[derived from AMSET without the carriers' screening of phonons (r2SCAN's bands fitted to HSE06's, with spin-orbit coupling), and from the phonons' Boltzmann equation (r2SCAN+U)] Tl4Ni3PdO14 (R-3m, rhombohedral), temperature: 300: peak figure of merit with electrons at 900 K for the lattice scaled from 300 K = 0.59
[derived from AMSET without the carriers' screening of phonons (r2SCAN's bands fitted to HSE06's, with spin-orbit coupling), and from the phonons' Boltzmann equation (r2SCAN+rVV10)] HgS (mercuric sulfide) (C2/c, monoclinic), temperature: 300: peak figure of merit with electrons at 900 K for the lattice scaled from 300 K = 1.34
[derived from AMSET without the carriers' screening of phonons (r2SCAN's bands fitted to HSE06's, with spin-orbit coupling), and from the phonons' Boltzmann equation (r2SCAN)] Sc2O3 (scandium(III) oxide) (R-3c, rhombohedral), temperature: 300: peak figure of merit with electrons at 900 K for the lattice scaled from 300 K = 0.12
[derived from AMSET without the carriers' screening of phonons (r2SCAN's bands fitted to HSE06's, with spin-orbit coupling), and from the phonons' Boltzmann equation (r2SCAN)] IrGaSi (Aea2, orthorhombic), temperature: 300: peak figure of merit with electrons at 900 K for the lattice scaled from 300 K = 0.61
[derived from AMSET without the carriers' screening of phonons (r2SCAN's bands fitted to HSE06's, with spin-orbit coupling), and from the phonons' Boltzmann equation (r2SCAN+rVV10)] B-V2O5 (C2/c), temperature: 300: peak figure of merit with electrons at 900 K for the lattice scaled from 300 K = 0.23
[derived from AMSET without the carriers' screening of phonons (r2SCAN's bands fitted to HSE06's, with spin-orbit coupling), and from the phonons' Boltzmann equation (r2SCAN+rVV10)] Ag3Au3Ge10P12 (R3m), temperature: 900, bands: hse06, carriers: electrons, doping: 19: peak figure of merit with electrons at 900 K for the lattice scaled from 300 K = 4.71
[derived from AMSET without the carriers' screening of phonons (r2SCAN's bands fitted to HSE06's, with spin-orbit coupling), and from the phonons' Boltzmann equation (r2SCAN)] Sc2Se3 (scandium(III) selenide) (Fddd, orthorhombic), temperature: 300: peak figure of merit with electrons at 900 K for the lattice scaled from 300 K = 0.63
[derived from AMSET without the carriers' screening of phonons (r2SCAN's bands fitted to HSE06's, with spin-orbit coupling), and from the phonons' Boltzmann equation (r2SCAN)] Ca2BiVO6 (Cmc21, orthorhombic): peak figure of merit with electrons at 900 K for the lattice scaled from 300 K = 0.1